Calculated properties

amorphous 1:3:6 indium-gallium-zinc oxide, O atom (bonded to 1 Ga and 3 Zn at 1.89 to 2.16 Å), pristine, quenched model 1
functional: r2SCAN meta-GGA
remark: such values missed their lab check; a learned potential made the glass
electric quadrupole coupling constant C_Q of the O-17 nucleus: -2.06 MHz
asymmetry parameter of the nuclear quadrupole interaction: 0.82

D019 MoRh3 [P63/mmc], r2SCAN structure
functional: PBEsol + Boltzmann transport with a constant relaxation time
remark: the same calculation in r2SCAN missed its lab check on Hall coefficients for a constant mean free path
ordinary RH at 295 K (H ∥ a, low-field limit, negative if electron-like): 3.06 ×10⁻¹⁰ m³/C
weak-field ordinary Hall constant at 295 K for a c-axis field (positive if hole-like): 6.45 ×10⁻¹⁰ m³/C
ordinary Hall coefficient R0 in the weak-field limit at 295 K, averaged over directions (negative for electron-like carriers): 4.19 ×10⁻¹⁰ m³/C

Cu2O(100) with 5.6 bridging OH per 100 Å² (model for the native oxide on copper), reaction O-H* + MoCp2H2 → O-MoH2(C5H5)* + CpH (with that O pulled off the surface; MoCp2H2 = bis(cyclopentadienyl)dihydridomolybdenum), A = 1.43 nm², P = 10 Pa
functional: transition-state theory on r2SCAN+rVV10
remark: this method missed its lab check on sticking probabilities; other bonds change too; with estimated vibrations
log kb (base 10, backward reaction, s⁻¹) at 250 °C: 4.8

vacancy-compensated Gd-doped Hf0.5Zr0.5O2 in the antipolar Pbca structure, 6.25% Gd on cation sites, 1.56% V_O on O sites, epitaxial constraint: polar phase (111), biaxial strain +3%, orientation of lowest energy for this phase, 1 SQS, Hf15Zr15Gd2O63
functional: DFT (PBEsol)
remark: not checked against measurements
shortest axis of the pseudocubic unit cell: 5.123 Å
middle pseudocubic lattice parameter: 5.124 Å
longest edge of the pseudocubic cell: 5.301 Å

bare W(110), surface W atom (bonded to 10 W, and to O and Ru of the adsorbate; 0.1 Å above the adsorbate-free surface's top heavy atom; one of 2 alike) beside reacted RuO4 (split into Ru (on W) and 4 × O (on W)), coverage 0.88 per nm²
functional: r2SCAN ΔSCF on r2SCAN+rVV10 geometries
remark: its lab check passed, but had no case like this; other products may be lower
W 4f7/2 BE (vs. EF, one-point calibration to experiment): 31.46 eV
W 4f7/2 binding energy shift relative to the substrate peak: 0.07 eV
W 4f7/2 XPS shift due to initial-state effects, measured from the substrate's own peak: 0.22 eV
final-state component of the W 4f7/2 CLS (referenced to the substrate line): -0.15 eV

P at the Σ11 (113)[1-10] symmetric tilt grain boundary in fcc Cu, substituting for Cu 2.2 Å from the boundary plane, one solute atom per 0.85 nm²
functional: r2SCAN meta-GGA
remark: this method missed its lab check
segregation energy relative to a substitutional site in bulk Cu (negative = favorable segregation): -0.04 eV

reaction RuO(EtCp)* → Ru(EtCp)* + O* on Ru(10-15)
functional: harmonic transition-state theory on RPBE//rev-vdW-DF2
decadic logarithm of the forward rate coefficient in s⁻¹ at 200 °C: 9.7
decadic logarithm of the forward rate coefficient in s⁻¹ at 300 °C: 10.4
decadic logarithm of the forward rate coefficient in s⁻¹ at 400 °C: 10.8
log10 kb (s⁻¹ per site, unit coverages) at 300 °C: 1.8

In-Zn-O in the amorphous phase (In:Zn at. ratio 1:1), O atom (bonded to 1 In and 3 Zn; 2.44 Å from the defect) at interstitial H (charge -1; as H on metal; nearest metals Zn at 1.7 Å, In at 1.8 Å, Zn at 2.7 Å, Zn at 2.8 Å and Zn at 2.8 Å)
functional: LAK on r2SCAN geometries
remark: such values missed their lab check; a learned potential made the glass; usually not the lowest form at this charge
electric quadrupole coupling constant C_Q of the O-17 nucleus: -3.06 MHz